SrPtIn (P-62m), (10-10) surface, 13.1 Å film / DFT (LDA) (remark: doubtful: it includes the strain energy of another functional's geometry) / surface formation energy 1.08 J m⁻²
Ti4RuAg (P4/mmm), (110) surface, 8.5 Å film / mBEEF (remark: doubtful: it includes the strain energy of another functional's geometry) / surface formation energy 2.05 J m⁻²
ZrTi4Ir intermetallic (C2/m), (010) surface, 4.5 Å thin film / HSE12 (remark: doubtful: it includes the strain energy of another functional's geometry) / surface formation energy 2.00 J m⁻²
V5W2Cr intermetallic (I4/mmm), (100) surface, 8.5 Å thin film / HISS (remark: doubtful: it includes the strain energy of another functional's geometry) / surface formation energy 3.19 J m⁻²
CaAuZn3 intermetallic (I4mm), (100) surface, 6.1 Å thin film / DFT-PBEsol / surface formation energy 0.97 J m⁻²
(11-20)-oriented La2Ni2GeSi surface (P-6m2), 4.1 Å thin film / hybrid DFT (HSE06) (remark: doubtful: it includes the strain energy of another functional's geometry) / surface formation energy 1.31 J m⁻²
Y3PtPd2In3 intermetallic (P-62m), (10-10) surface, 13.1 Å thin film / MACE-MPA-0 (machine-learned potential) / surface formation energy 1.11 J m⁻²
(11-20)-oriented MoGeO2 surface (R-3m), 5.6 Å thin film / DFT-PBEsol / surface formation energy 1.07 J m⁻²
W5Mo intermetallic (P4/mmm), (101) surface, 12.0 Å thin film / MS0 (remark: doubtful: it includes the strain energy of another functional's geometry) / surface formation energy 4.02 J m⁻²
PdNiIn2Bi intermetallic (P3m1), (11-20) surface, 4.5 Å thin film / r²SCAN+rVV10 (remark: doubtful: it includes the strain energy of another functional's geometry) / surface formation energy 0.83 J m⁻²
InTaO4 (indium tantalum oxide) (Cmmm), (100) surface, 16.9 Å thin film / OFR2 (remark: doubtful: it includes the strain energy of another functional's geometry) / surface formation energy 2.29 J m⁻²
Pt5Cu intermetallic (C2/m), (100) surface, 11.6 Å thin film / hybrid DFT (HSE06) (remark: doubtful: it includes the strain energy of another functional's geometry) / surface formation energy 1.92 J m⁻²
IrCo2NiGa4 intermetallic (R-3m), (10-10) surface, 5.9 Å thin film / MACE-MPA-0 (machine-learned potential) / surface formation energy 1.51 J m⁻²
BaTiO3 (barium titanium oxide) (C2/c), (001) surface, 5.9 Å thin film / hybrid DFT (HSE06) / surface formation energy 0.54 J m⁻²
Sr3AuIn3Ge2 (strontium gold indium germanide) (P-62m), (10-10) surface, 19.6 Å thin film / PET-OMAD-S (machine-learned potential) / surface formation energy 0.73 J m⁻²
PtZn3 intermetallic (I4/mmm), (100) surface, 3.7 Å thin film / MACE-MPA-0 (machine-learned potential) / surface formation energy 0.95 J m⁻²